Computed values

1. MgYPt₄ in F-43m: mBEEF electronic DOS in a window of about ±0.2 eV centered on the Fermi energy 0.441 states/eV per atom
2. TiFe₃CoAu in R3m: GGA-PBEsol (remark: doubtful) E_mix (ref. TiCo₄Au and TiFe₄Au, both F-43m) -22.92 meV per atom, VRH Poisson's ratio 0.281, polycrystalline P-wave velocity 5.648 km/s, speed of sound (shear waves, polycrystal) 3.117 km/s, θ_D from the mean sound velocity 447.1 K
3. MoWSi2C4 in P3m1: HSE06 formation energy from the elements 0.2 eV atom⁻¹
4. TiRuRhSn in F-43m: RPA@r²SCAN formation energy from the elements -0.7 eV atom⁻¹
5. Si₄C₃Ge in P-43m, under an applied pressure of 1.5 GPa: r²SCAN mean atomic volume 13 Å^3/atom
6. Pb₃S₂Te in P-3m1: WC (remark: doubtful: it includes the strain energy of another functional's geometry) formation energy from the elements -0.5 eV atom⁻¹
7. Nb6InBi in Pm-3: HSE06 formation energy from the elements -0.1 eV atom⁻¹
8. IrAl₇ in Cmmm: BEEF-vdW calculated band gap 0.0 eV